Q: What does r2SCAN+rVV10 give for the reaction C=C + HF → C(F)-CH of one molecule with one C=C bond in C96H54 model of a-C:H at 36 at% H (at one 1.35 Å bond picked for a low transition state, with the attacked C bonded to 3 C, and the double bond's other C to 3 C at angles of 109° and 115° to the bond, before the molecule comes) (remark: the glass is a bond-switching model)?
A: The attacked-C Bader charge is 0.01 e and the Bader charge of the double bond's other C is -0.12 e.